Calculated properties

Task: estimate the r2SCAN+rVV10 result for orthorhombic lanthanum diselenide (Pma2, orthorhombic).
Answer: mean electron effective mass 0.42 electron masses